Calculated properties

r²SCAN predicts that Sc substituting for Ta in double perovskite Sr2AlTaO6 in Fm-3m (1 in 4) has a largest local magnetic moment (spin contribution) of 0.181 Bohr magnetons.

PET-OMat-S (machine-learned potential) predicts that VFe<sub>4</sub>AlSi<sub>2</sub> in R-3m, rhombohedral has a ΔH<sub>f</sub> of -0.54 eV atom⁻¹.

HISS predicts that Ca₂RhGeSn in C2/m, no. 12 has an average DOS within approximately ±0.4 eV of the Fermi level of 0.307 states/eV per atom.

vdW-DF2 predicts that Cs2RbKCd4Sb2As2 in P1 (remark: doubtful: it includes the strain energy of another functional's geometry) has a ΔH<sub>f</sub> of -0.38 eV atom⁻¹.

SOGGA predicts that Cr in Im-3m has an average DOS within approximately ±0.4 eV of the Fermi level of 0.778 states/eV per atom.

HSE gives Hf<sub>5</sub>Ga in Cmmm, orthorhombic a calculated E<sub>g</sub> of 0.00 eV.

r²SCAN gives zinc replacing manganese in BaSrMn<sub>2</sub>O<sub>5</sub> in P4/mmm, tetragonal (sublattice concentration 1/8) (remark: not the ground state) an average DOS within approximately ±0.4 eV of the Fermi level of 0.146 states/eV per atom, an electron spin polarization in an energy window around E<sub>F</sub> of 99.63 %, a M<sub>tot</sub> per cell of 27 Bohr magnetons and a largest local magnetic moment (spin contribution) of 3.447 Bohr magnetons.

r²SCAN gives a (110)-oriented surface of AgCl$_6$Cs$_2$Ir in Fm$\bar{3}$m (7.1 Å thick) a calculated smallest direct gap of 1.167 eV.

HSE predicts that MgBi<sub>2</sub>O<sub>4</sub> in C2/m, monoclinic has a cell length a of 10.34 Å, a b of 3.365 Å and a lattice constant c of 6.722 Å.

DFT-LDA gives the (101) surface plane of BeCu<sub>2</sub>I<sub>4</sub> in I-42m, tetragonal (d<sub>slab</sub> = 15.8 Å) (remark: doubtful: it includes the strain energy of another functional's geometry) an E<sub>surf</sub> of 0.21 J m⁻².

r²SCAN predicts that the (0001) surface plane of Pt<sub>2</sub>Te in P6<sub>3</sub>/mmc, hexagonal (d<sub>slab</sub> = 8.7 Å) has an E<sub>surf</sub> of 1.99 J m⁻².

DD-r2SCANH predicts that a neutral N vacancy (site 4 of 6) in K2CdN12 in C2/m (45-atom cell) (remark: doubtful) has a calculated largest energy gap near the Fermi level of 3.327 eV.

HSE predicts that Mn substituting for Fe in Zr3Fe in P4/mmm (1 in 8) (remark: doubtful: it includes the strain energy of another functional's geometry) has an energy of substitution of 1.24 eV.

r2SCAN+D3(BJ) gives a tantalum substitutional on copper (Ta$_\text{Cu}$) (site 1 of 2) in kesterite-type CZGeS (site fraction 1/10) (remark: doubtful: it includes the strain energy of another functional's geometry) an energy of substitution of 2.38 eV.

HSE gives Ru<sub>3</sub>NiAl<sub>4</sub> in I4/mmm, tetragonal an average DOS within approximately ±0.4 eV of the Fermi level of 0.300 states/eV per atom.

GGA-PBEsol predicts that a neutral Li interstitial in LaY3O6 in R3 (30-atom cell, from the pure elements) has a formation energy of 1.59 eV.

rev-vdW-DF2 gives bismuth replacing tin in CrSnO<sub>2</sub> in P6<sub>3</sub>/mmc, hexagonal (sublattice concentration 1/8) (remark: doubtful: it includes the strain energy of another functional's geometry) an energy of substitution of 0.73 eV.

GGA-PBEsol predicts that tantalum replacing magnesium in B1 MgSe (sublattice concentration 1/27) (remark: doubtful: the moment doesn't fit the electron count, so bands are partly filled on this k-mesh) has a M<sub>tot</sub> per cell of 2.75 Bohr magnetons and a largest local magnetic moment (spin contribution) of 1.445 Bohr magnetons.

GGA-PBEsol predicts that Hg3Zn2Te5 in C2 (remark: without LO-TO splitting) has an ω<sub>max</sub>(Γ) of 178 cm-1.

r²SCAN predicts that zinc replacing nickel in Ni<sub>3</sub>Si in Pm-3m, cubic (sublattice concentration 1/24) has an energy of substitution of 0.41 eV.

r²SCAN gives Cu4In3Bi in Pmm2 an average DOS within approximately ±0.4 eV of the Fermi level of 0.366 states/eV per atom.

GGA-PBEsol gives the (11-20) surface plane of YAgSe<sub>2</sub> in P-3m1, trigonal (d<sub>slab</sub> = 16.1 Å) an E<sub>surf</sub> of 0.68 J m⁻².

GLLB-SC predicts that SrSn2Te3 in P-3m1 has a m<sub>e</sub>* of 0.20 m₀.

GGA-PBEsol predicts that Zr<sub>4</sub>NiGe in I422, tetragonal has a frequency of the lowest Γ-point optical mode (negative values denote imaginary frequencies) of 66.46 cm-1.

GGA-PBEsol predicts that vanadium replacing titanium (next to 8 Ru) in Ti<sub>3</sub>Nb<sub>2</sub>Ru<sub>6</sub>Al in Pmm2, orthorhombic (sublattice concentration 1/6) (remark: doubtful: the average over energy may be far from the value at the Fermi level itself, and can even change the other way) has an average DOS within approximately ±0.4 eV of the Fermi level of 0.683 states/eV per atom.

GGA-PBEsol predicts that Ti<sub>2</sub>Ta<sub>2</sub>Ru<sub>3</sub>Cu in R3m, rhombohedral has an average DOS within approximately ±0.4 eV of the Fermi level of 0.756 states/eV per atom.

GGA-PBEsol predicts that NiCuAl2 in Fm-3m (remark: without LO-TO splitting) has an ω<sub>max</sub>(Γ) of 318 cm-1.

r²SCAN gives a neutral carbon interstitial defect in TaV<sub>2</sub>W<sub>3</sub> in P4/mmm, tetragonal (supercell of 24 atoms) an average DOS within approximately ±0.4 eV of the Fermi level of 0.655 states/eV per atom.

DFT-LDA gives a film with its surfaces parallel to the (311) planes of PtAl<sub>2</sub> (about 7 Å thick, with nickel in place of the outermost aluminum) a work function φ of 4.53 eV.

SevenNet-l3i5 (machine-learned potential) gives Hf substituting for Zn in ZnSnSb2 in I-42d (1 in 8) an energy of substitution of 0.78 eV.

GGA-PBEsol predicts that the (001) surface plane of MnNiGe in Pnma, orthorhombic (d<sub>slab</sub> = 14.0 Å) has an average DOS within approximately ±0.2 eV of the Fermi level of 0.513 states/eV per atom, an electron spin polarization in an energy window around E<sub>F</sub> of -17.46 % and a largest local magnetic moment (spin contribution) of 3.462 Bohr magnetons.

r²SCAN gives cadmium replacing mercury (site 1 of 2) in CuHg<sub>2</sub>AlSe<sub>4</sub> in I-4, tetragonal (sublattice concentration 1/8) a cell length a of 5.913 Å, a lattice constant c of 11.53 Å, an average bond length at the dopant site (4 nearest neighbors) of 2.655 Å and a ΔV/V (per-atom volumes) of -0.122 %.